Simulation summary

With r2SCAN+rVV10, we obtain for the reaction Nb-O + HBr → Nb-Br + H-O of one molecule with one Nb-O bond in glassy Nb2O5 (at one 1.94 Å bond picked as typical, with the attacked Nb bonded to 7 O, and the leaving O to 2 Nb at an angle of 166° to the bond, at the transition state) (remark: a learned potential made the glass; the attacked bond doesn't fully break) an imaginary wavenumber with the rest of the glass held still of 420 cm-1, a distance from the attacked Nb to the leaving O of 2.05 Å, a distance from the attacked Nb to the molecule's Br of 2.98 Å, a distance from the molecule's Br to the transferred H of 1.45 Å and a distance from the leaving O to the transferred H of 1.79 Å. With r2SCAN+rVV10, we obtain for the reaction Si-Si + NH3 → Si-NH2 + H-Si of one molecule with one Si-Si bond in SiOₓ (amorphous, x = 1.75, cell formula Si40O70) (at one 2.37 Å bond picked for a low transition state, with the attacked Si bonded to 2 O and 2 Si, and the leaving Si to 3 O and 1 Si at angles of 103°, 112° and 117° to the bond, at the transition state) (remark: the glass is a bond-switching model; other bonds change too) an imaginary wavenumber with the rest of the glass held still of 1151 cm-1, a distance from the attacked Si to the leaving Si of 2.67 Å, a distance from the attacked Si to the molecule's N of 1.89 Å, a distance from the molecule's N to the transferred H of 1.47 Å and a distance from the leaving Si to the transferred H of 1.68 Å. With r2SCAN+rVV10, we obtain for the reaction Si-C + CH3OH → Si-OCH3 + H-C of one molecule with one Si-C bond in amorphous silicon oxycarbide with 9% C and no H (modelled as Si42C10O64) (at one 2.05 Å bond picked for a low transition state, with the attacked Si bonded to 2 O and 2 C, and the leaving C to 4 Si at angles of 100°, 101° and 113° to the bond, at the transition state) (remark: the glass is a bond-switching model) an imaginary wavenumber with the rest of the glass held still of 97 cm-1, a distance from the attacked Si to the leaving C of 3.06 Å, a distance from the attacked Si to the molecule's O of 1.79 Å, a distance from the molecule's O to the transferred H of 1.03 Å and a distance from the leaving C to the transferred H of 1.77 Å. Calculations on the reaction Al-O + H2 → Al-H + H-O of one molecule with one Al-O bond in glassy Zr2Al2O7 (at one 1.81 Å bond picked for a low product, with the attacked Al bonded to 5 O, and the leaving O to 2 Al and 1 Zr at angles of 104° and 136° to the bond, at the transition state) with r2SCAN+rVV10 (remark: a learned potential made the glass; the attacked bond doesn't fully break) yield an imaginary wavenumber with the rest of the glass held still of 383 cm-1, a distance from the attacked Al to the leaving O of 2.45 Å, a distance from the attacked Al to the molecule's attacking H of 1.71 Å, a distance from the molecule's attacking H to the transferred H of 0.97 Å and a distance from the leaving O to the transferred H of 1.23 Å. With r2SCAN+rVV10, we obtain for the reaction P-O + CH3OH → P-OCH3 + H-O of one molecule with one P-O bond in borophosphosilicate glass (Si28B6P4O75, B:P:Si = 3:2:14) (at one 1.57 Å bond picked as typical, with the attacked P bonded to 4 O, and the leaving O to 1 P and 1 Si at an angle of 123° to the bond, at the transition state) (remark: the glass is a bond-switching model) an imaginary wavenumber with the rest of the glass held still of 576 cm-1, a distance from the attacked P to the leaving O of 1.93 Å, a distance from the attacked P to the molecule's O of 1.78 Å, a distance from the molecule's O to the transferred H of 1.12 Å and a distance from the leaving O to the transferred H of 1.29 Å.